DFT results

Within DFT (r2SCAN), K2TeBr3Cl3 (space group Cm) (remark: doubtful: two programs disagree under PBEsol) is found to have a lattice constant a of 10.35 Å. Within hybrid DFT (HSE06), HgCdZn2S3Se (space group Amm2, No. 38) (biaxial ε∥ = +2.25%, (100) plane) is found to have a lattice constant a of 3.947 Å, a lattice constant b of 8.265 Å, a lattice constant c of 11.83 Å, a density of 5.328 g/cm³, a mean distance to the nearest neighbour of 2.451 Å and a shortest distance from Hg to its first shell of neighbours of 2.594 Å.